DFT results

Crystal; Symmetry; Theory; Valence-band split-off energy [eV]; Spin splitting ΔEVB [meV]; Valence-band linear Rashba/Dresselhaus spin-splitting coefficient [eV Å]; ΔSO (conduction band) [eV]; Conduction-electron spin splitting [meV]
calcium hexafluorotitanate; Fm-3m; r²SCAN with spin–orbit coupling; 0.032; 0.00; 0.00; 0.036; 0.00